When a free-standing 0.7 nm thick (110) film of Nb (Im-3m) (3 atomic layers, with 6.4 O atoms/nm² adsorbed in an ordered layer on the top face) is calculated with PBEsol on rescaled r²SCAN geometries (remark: not checked against measurements), the surface binding energy per adsorbed O atom with respect to ½ O<sub>2</sub> (negative if favourable, not ZPE-corrected) is -4.59 eV.